{"compound": "ZrGeSi4N8", "space_group": "Pm", "method": "MACE-MPA-0+D3(BJ) (machine-learned potential)", "remark": "doubtful: the cell and its end members may not have kept one structure", "excess enthalpy over a mechanical mixture of P21/m GeSi2N4 and P21/m ZrSi2N4 [meV per atom]": 45.50}